Simulation summary

crystal, space group, system, method, result
RuO2, Pa-3, "P substituting for Ru, 1 in 8", r²SCAN-L, N(E) within ~0.4 eV of EF 0.616 states/eV per atom
AgCa₂IO₆, "R3, #146", "neutral Li interstitial defect (Liᵢ), 30-atom cell, from the pure elements", DFT (r2SCAN), energy of formation -1.1 eV
CuInMg₂S₄(100) slab, "I4̄2m, #121", 8.4 Å film, HSEsol, electron affinity (EA) 3.5 eV
In₃Te₄Y, "R3̄m, #166", "neutral Te vacancy (VTe) (next to 3 In and 3 Y), 32-atom cell, from the pure elements", DFT (r2SCAN), energy of formation 2.9 eV